Calculated properties

At the r2SCAN+U+V level, CsAg2F5 [C2/c] (element: Ag) shows a mean U by linear response in r2SCAN of 5.31 eV and a mean V to the ligands by linear response in r2SCAN of 1.25 eV.